## the reaction CH3CH2C(C)O* → CH3CHC(C)O* + H* on Ru(10-15)
RPBE//rev-vdW-DF2 results
intrinsic activation energy of the surface step, from the adsorbed reactant: 0.42 eV

## dissociation of adsorbed CH₃CH₂CH₂CH₃ into adsorbed CH₃CH₂CH₂CH₂ and H on Mo(110)
r²SCAN+rVV10//rev-vdW-DF2 results
remark: the same calculation in rev-vdW-DF2 missed its lab check
intrinsic activation energy of the surface step, from the adsorbed reactant: 0.70 eV
transition-state energy referenced to the vapor-phase reactant: 0.10 eV

## breakdown of CNC(CH₂)NC already adsorbed on rhodium (111) into CH₂CNC* and CN*
r²SCAN+rVV10//rev-vdW-DF2 results
remark: the same calculation in rev-vdW-DF2 missed its lab check; the slab's lower magnetic state isn't used
intrinsic activation energy of the surface step, from the adsorbed reactant: 1.08 eV